Simulation summary

Cu2HgGeSe3Te (space group Cm) (ε_[010] = +2.4%, uniaxial) was studied in r²SCAN, where its average DOS within approximately ±0.2 eV of the Fermi level equals 0.062 states/eV per atom, its elastic strain energy equals 2.513 meV/atom and its applied uniaxial stress (σ > 0 for tension) equals 1.430 GPa.
Nb4Co3Ni3Cu2 (space group Pm) (-1.6% equibiaxial strain in (001)) was studied in r²SCAN, where its lattice parameter a equals 4.703 Å, its lattice parameter b equals 7.552 Å, its lattice constant c equals 4.834 Å, its density ρ equals 9.414 g/cm3, its average nearest-neighbor distance ⟨dNN⟩ equals 2.449 Å and its shortest Nb–neighbor distance in the first coordination shell equals 2.659 Å.
SiPd2 (space group I4/mmm) (+1.12% [100]/[001] shear strain) was studied in LDA, where its average DOS within approximately ±0.2 eV of the Fermi level equals 0.361 states/eV per atom.
Within mBEEF, ordered SrHf0.5Ti0.5O3 (space group P4/mmm) is found to have a volume per atom of 13.0 Å³ per atom.